Calculated properties

Q: What does r2SCAN+rVV10 shifted to the HSE06 gap give for monoclinic Tl₂HoErSe₄ (P2/m, monoclinic)?
A: The refractive index n (λ → ∞) is 2.73, the high-frequency dielectric constant is 7.45, the index of refraction at 589 nm is 2.97, the Δn(λ → ∞) is 0.107, the birefringence Δn at 589 nm is 0.137 and the energy at which direct absorption first reaches 1 per micrometre is 2.98 eV.

Task: estimate the r²SCAN result for Li2(UO2)3(P2O7)2 (P-1).
Answer: average Li Bader charge 0.92 e, average U Bader charge 3.13 e, average P Bader charge 3.89 e and average O Bader charge -1.34 e

Q: What does r2SCAN+rVV10 give for orthorhombic LaInPo₂ (Amm2, orthorhombic)?
A: The a-axis hole mass m_h,a is 0.11 m₀, the hole effective mass along the b axis is 0.17 m₀ and the effective hole mass along the crystallographic c axis is 2.1 m₀.

Task: estimate the r2SCAN+rVV10 result for triclinic C₁₉H₁₁NO₂RuS (P1̄, triclinic).
Answer: electron effective mass at 27° from the normal to the bc plane 4.7 m₀, electron effective mass along an axis tilted 9 degrees from [11̄1] 5.3 m₀ and electron effective mass along an axis tilted 16 degrees from [011] 10 m₀

Q: What does r2SCAN+rVV10 give for C8H16O4 (I4)?
A: The formation energy per atom is -0.40 eV per atom.

Task: estimate the r2SCAN+U result for monoclinic Rb₂Co₃F₈ (C2/m, monoclinic).
Answer: mean atomic volume 16.4 Å³/atom

Q: What does r²SCAN give for the 119Sn Mössbauer spectrum of NdCu9Sn4 (I4/mcm)?
A: The Sn isomer shift relative to CaSnO₃ or SnO₂ is 1.56 mm/s, the nuclear quadrupole splitting of Sn is -0.97 mm/s, the principal component of the electric field gradient at the tin site is 11.2 ×10²¹ V/m² and the Sn-site field-gradient asymmetry parameter is 0.47.

Task: estimate the r²SCAN result for trigonal BaCaPuO₆ (P3̄1c, trigonal).
Answer: mean atomic volume 17.5 Å³/atom